Calculated properties

Formula & Space group & Theory & C_abs/V of a small sphere in water (400–700 nm) [μm²/μm³] & C_abs/V of a small sphere in water (700–1350 nm) [μm²/μm³] \\
\hline
tetragonal Cu5Zn3 & P4/mmm & r2SCAN & 35 & 0.44 \\
tetragonal WNi5Cu2 & I4/mmm & r2SCAN & 9.9 & 2.6 \\
LaRhIrAl5 & Imm2 & r2SCAN & 20 & 5.5 \\
Cu3Au2Zn6 & Imm2 & r2SCAN & 18 & 3.0 \\
rhombohedral La2Pd5Au12 & R-3m & r2SCAN & 17 & 5.6 \\
monoclinic Zr2CuIn3 & Cm & r2SCAN & 12 & 5.3 \\
BaRh6Bi4 & P-6m2 & r2SCAN & 16 & 4.6 \\
hexagonal PrZn5 & P6/mmm & r2SCAN & 11 & 5.2 \\
tetragonal ScMgZrCu & P4mm & r2SCAN & 18 & 4.6 \\
tetragonal La2MgSnC & P4/mmm & r2SCAN & 14 & 5.1 \\
cubic LaAgAu4 & F-43m & r2SCAN & 22 & 6.2 \\
tetragonal CaNbGe & P4/nmm & r2SCAN & 10 & 5.2 \\
cubic TaWMn4 & F-43m & r2SCAN & 10 & 3.1 \\
Ca8Cu2Al & C2/m & r2SCAN & 48 & 5.5 \\
VZn3 & P4/mmm & r2SCAN & 14 & 4.7 \\
Ni2GaAs & P21/c & r2SCAN & 15 & 4.9 \\
tetragonal Ba2Au4Ga3Bi & P-4m2 & r2SCAN & 21 & 5.3 \\
orthorhombic Mg8Au2In & Imm2 & r2SCAN & 10 & 3.1 \\
monoclinic Rh2IrSe6 & C2/m & r2SCAN & 8.8 & 3.1 \\
orthorhombic Sc3Ru & Cmcm & r2SCAN & 14 & 5.0 \\
ZrNbCu2Si4 & P4mm & r2SCAN & 11 & 3.5 \\
orthorhombic La2CuAg2 & Amm2 & r2SCAN & 29 & 4.3 \\
Sc2NiIr3 & R-3m & r2SCAN & 11 & 3.4 \\
tetragonal Hf2PtAl2 & P4/mbm & r2SCAN & 12 & 4.0 \\